| compound | symmetry | functional | bulk modulus [GPa] |
|---|---|---|---|
| AgZnAuSiTe4 | I-4 | r2SCAN | 51 |
| ZnGa2GeAsP3 | Cm | r2SCAN | 82 |
| Li2PrNdTe4 | P2/m | r2SCAN | 34 |
| BeNiAl4O8 | P63mc | r2SCAN+U | 221 |
| Na8Li2H(CH3)(CN2)4 | P-1 | r2SCAN+rVV10 | 36 |
| Ce3ZrO8 | Pm-3m | r2SCAN | 206 |
| RbIr4Al3Sb | P4/nmm | r2SCAN+rVV10 | 53 |
| calcium indium sulfide | Fddd | r2SCAN+rVV10 | 45 |
| Bi4Nb10TcTeO36 | P-1 | r2SCAN | 103 |
| HgBe3Br6 | R-3 | r2SCAN+rVV10 | 11 |
| CsY2AgSe4 | Cmcm | r2SCAN+rVV10 | 48 |
| RaZn2As2 | I4/mmm | r2SCAN+rVV10 | 56 |
| Sc2GeN | P63/mmc | r2SCAN | 131 |
| Sc3Zr6C8 | P1 | LDA | 182 |
| Ti39S40 | Cm | PBEsol | 152 |
| Ti3Zn2O | P4132 | r2SCAN | 150 |
| SbTeS | P-1 | r2SCAN+rVV10 | 28 |
| Hf3CoPt2SnSb2 | Imm2 | r2SCAN | 148 |
| Hf2ZrC2N | P4/nmm | PBEsol | 255 |
| ZnMo3F20 | P-1 | r2SCAN+U+rVV10 | 18 |
| Ti3Au4N2 | P-3m1 | r2SCAN | 178 |
| GeSiSe4 | P-42m | r2SCAN+rVV10 | 30 |
| CsPd4S2 | Cmmm | r2SCAN | 54 |
| ScNbFeAl3 | R-3m | r2SCAN | 126 |
| V5B6 | Cmmm | r2SCAN | 292 |
| Ta28HgTe4Se4 | I4/mmm | r2SCAN+rVV10 | 88 |
| Cu2Ge2Te3 | R-3m | r2SCAN | 58 |
| magnesium germanium diphosphide | Pca21 | r2SCAN | 71 |
| BeGaAl2GeN5 | C2221 | r2SCAN | 205 |
| Zn3AsTe2 | P63mc | r2SCAN+rVV10 | 54 |
| AgTi3Se6 | P-31m | r2SCAN | 44 |
| CsIn4Sb5 | Pm | r2SCAN+rVV10 | 31 |